Li<sub>2</sub>CdSi(111) slab in #216 | r²SCAN+rVV10 (remark: may be polar) | surface energy: 0.81 J/m²
ZrN in #194, wavelength: 800, thickness: 10 | PBEsol, for the best-conducting or the mean polarisation (remark: above a zero of ε1 at 2.56 eV that is too damped to count) | energy of the lowest plasmon for the best-conducting or the mean polarisation: 13.75 eV